Simulation summary

Task: estimate the HSE06 result for the Se (111) surface (No. 221) (6.4 Å film) (remark: doubtful: it includes the strain energy of another functional's geometry).
Answer: E_surf 0.65 J/m2
Measurements on Se (P3121) find a mean surface energy of 0.291 J/m² (sessile drop).

Task: estimate the PBEsol result for the L21 MnFe2Al (110) surface (4.0 Å film) (remark: not the ground state).
Answer: E_surf 2.63 J/m2

Task: estimate the r2SCAN+rVV10 result for the (11-20) surface of CaYSeS (R3m) (9.9 Å film).
Answer: E_surf 1.18 J/m2

Task: estimate the SG4 result for the (110) surface of CaNiGa2 (Cmcm) (11.2 Å film) (remark: doubtful: it includes the strain energy of another functional's geometry).
Answer: E_surf 1.35 J/m2

Q: What does MACE-MPA-0 (machine-learned potential) give for the (010) surface of Bi5Sb7 (Cm) (6.6 Å film)?
A: The E_surf is 0.33 J/m2.

Q: What does r2SCAN+rVV10 give for the Ni3P (001) surface (No. 63) (6.6 Å film)?
A: The E_surf is 2.42 J/m2.

Q: What does HSE06 give for the ZnAlPS (11-20) surface (No. 160) (17.2 Å film)?
A: The E_surf is 0.73 J/m2.

Task: estimate the PBEsol result for the (001) surface of SrAgCrTe3 (P21/m) (9.4 Å film).
Answer: E_surf 0.39 J/m2

Q: What does HSE06 give for the K5AuI4 (100) surface (No. 139) (9.8 Å film)?
A: The E_surf is 0.18 J/m2.

Task: estimate the r2SCAN result for the ZrRuIrAl (110) surface (No. 216) (6.6 Å film).
Answer: E_surf 2.39 J/m2

Task: estimate the r2SCAN result for the ScIrBi (110) surface (No. 216) (11.3 Å film).
Answer: E_surf 1.14 J/m2

Q: What does r2SCAN give for the Ni2AuSn2Sb2 (0001) surface (No. 166) (8.8 Å film)?
A: The E_surf is 0.51 J/m2.

Q: What does HSE06 give for the CaLa2HfO6 (010) surface (No. 14) (6.0 Å film)?
A: The E_surf is 1.03 J/m2.

Task: estimate the HSE06 result for the (10-11) surface of La4Ga2Al (R-3m) (4.4 Å film) (remark: doubtful: it includes the strain energy of another functional's geometry).
Answer: E_surf 0.84 J/m2

Task: estimate the r2SCAN result for the (100) surface of AgSn (I4/m) (5.3 Å film).
Answer: E_surf 0.54 J/m2

Task: estimate the PBEsol result for the Ti6AuAs2 (10-10) surface (No. 189) (18.2 Å film).
Answer: E_surf 2.08 J/m2